the CHCCHCC adsorbate on the Al/Ir-terminated IrAl(110) facet was studied in rev-vdW-DF2, where its net Bader charge on the adsorbate equals -1.43 e, its work function change on adsorption (one adsorbate per 1.02 nm²) equals -0.57 eV and its highest harmonic wavenumber of the adsorbate equals 3041 cm-1.